Relaxed structures from a DFT study of SiHCl2 adsorbed on Si-terminated CoSi2(111) precovered with 6.3 CH2CHCH2 per nm²

They can include metastable forms and reference structures, such as a clean host or a free molecule. Learned potentials proposed many of the starting structures, and made any amorphous part.

A slab (C21Cl2Co36H36Si73), relaxed in rev-vdW-DF2 with the first 54 atoms held:
168
Lattice="11.3475 0 0 -5.6737 9.8272 0 0 0 30" pbc="T T F"
Si 0 2.184 6
Si 3.783 2.184 6
Si 7.565 2.184 6
Si -1.891 5.46 6
Si 1.891 5.46 6
Si 5.674 5.46 6
Si -3.782 8.735 6
Si 0 8.735 6
Si 3.783 8.735 6
Co 1.891 1.092 6.772
Co 5.674 1.092 6.772
Co 9.456 1.092 6.772
Co 0 4.368 6.772
Co 3.783 4.368 6.772
Co 7.565 4.368 6.772
Co -1.891 7.643 6.772
Co 1.891 7.643 6.772
Co 5.674 7.643 6.772
Si 0 0 7.544
Si 3.783 0 7.544
Si 7.565 0 7.544
Si -1.891 3.276 7.544
Si 1.891 3.276 7.544
Si 5.674 3.276 7.544
Si -3.783 6.552 7.544
Si 0 6.552 7.544
Si 3.783 6.552 7.544
Si 1.891 1.092 9.088
Si 5.674 1.092 9.088
Si 9.456 1.092 9.088
Si 0 4.368 9.088
Si 3.783 4.368 9.088
Si 7.565 4.368 9.088
Si -1.891 7.643 9.088
Si 1.891 7.643 9.088
Si 5.674 7.643 9.088
Co 0 0 9.861
Co 3.783 0 9.861
Co 7.565 0 9.861
Co -1.891 3.276 9.861
Co 1.891 3.276 9.861
Co 5.674 3.276 9.861
Co -3.783 6.552 9.861
Co 0 6.552 9.861
Co 3.783 6.552 9.861
Si 0 2.184 10.633
Si 3.783 2.184 10.633
Si 7.565 2.184 10.633
Si -1.891 5.46 10.633
Si 1.891 5.46 10.633
Si 5.674 5.46 10.633
Si -3.782 8.735 10.633
Si 0 8.735 10.633
Si 3.783 8.735 10.633
Si 1.86 3.274 12.136
Si -0.025 6.509 12.13
Si -1.891 9.775 12.125
Si 9.403 3.217 12.161
Si 5.718 3.309 12.182
Si 7.498 6.513 12.162
Si 3.823 6.592 12.216
Si 1.988 9.82 12.208
Si 5.634 9.775 12.192
Co -0.045 2.161 12.933
Co 3.743 2.156 12.911
Co -1.966 5.408 12.872
Co -3.78 8.685 12.918
Co 0.028 8.664 12.941
Co 1.84 5.46 13.001
Co 7.579 2.176 13.199
Co 5.674 5.482 13.231
Si 5.63 1.038 13.427
Co 3.843 8.752 13.356
Si 1.842 1.051 13.491
Si -0.051 4.348 13.533
Si 3.731 4.344 13.515
Si -1.886 7.604 13.56
Si 1.912 7.621 13.643
Si 7.601 4.402 13.822
Si 9.544 1.15 13.912
Si 5.799 7.71 13.911
Si -1.744 5.515 15.098
Si 0.281 2.421 15.232
Si 4.097 2.356 15.199
Si -3.399 8.875 15.195
Si 0.431 8.902 15.243
Si 2.295 5.687 15.348
Co 6.061 1.309 15.527
Si 7.957 2.464 15.485
Si 6.08 5.735 15.522
Co 2.226 1.282 15.644
Co 4.203 4.558 15.649
Si 4.314 9.045 15.637
Co 0.28 4.747 15.77
Co -1.35 7.634 15.819
Co 2.459 7.908 15.888
Co 7.9 4.58 16.415
Co 6.192 7.963 16.426
Si 4.187 0.135 16.485
Co 9.793 1.391 16.527
Si 5.867 3.312 16.613
Si 2.26 3.512 16.581
Si 7.791 0.282 16.662
Si -1.384 3.605 16.695
Si -3.203 6.795 16.691
Si 4.19 6.662 16.83
Si 0.494 0.472 16.851
Si -0.311 6.381 17.518
C 2.115 8.003 17.926
H 0.357 9.16 17.976
H -2.961 8.69 18.072
C -3.751 7.947 18.188
C 1.417 9.316 18.197
C 7.501 5.263 18.335
C 4.174 0.598 18.365
H 5.116 1.148 18.398
H 1.301 2.371 18.439
C 7.457 3.868 18.368
H 6.57 5.809 18.442
C 1.26 6.901 18.445
H 3.08 8.047 18.446
C 6.327 8.625 18.427
H 3.398 1.367 18.45
C 6.187 3.112 18.476
C 1.819 3.341 18.464
H 3.323 5.181 18.501
H 5.024 5.171 18.498
H 1.786 5.944 18.535
H 1.003 4.054 18.6
C 4.183 5.855 18.597
C 0.868 0.236 18.696
H 6.414 2.074 18.74
H 8.342 3.383 18.776
Si 9.416 1.34 18.866
H -3.028 5.696 18.889
H 1.899 0.449 18.97
H 5.541 8.116 18.987
H -1.602 4.686 19.056
H -3.516 7.324 19.06
H 5.483 3.52 19.212
C -0.945 5.546 19.193
H 1.511 9.684 19.227
H 8.058 1.694 19.324
H 0.231 0.687 19.45
H 0.021 5.079 19.449
H -1.034 8.527 19.374
H 0.96 7.171 19.479
C -1.525 9.491 19.527
H 3.69 2.92 19.598
C 2.703 3.379 19.67
C 4.167 6.416 19.974
Cl -0.889 2.614 20.249
Cl 3.841 9.508 20.236
H 3.243 6.906 20.291
C -1.331 6.289 20.429
H 6.092 5.777 20.639
H -0.685 7.122 20.727
C -2.067 9.75 20.723
H 3.103 0.867 20.943
C 2.345 3.892 20.853
C 5.151 6.279 20.873
H 1.372 4.36 21.018
H 8.372 5.092 21.065
C -2.332 5.955 21.255
H -2.031 9.012 21.526
H 3.026 3.864 21.705
H 5.05 6.68 21.883
H -2.517 6.512 22.175
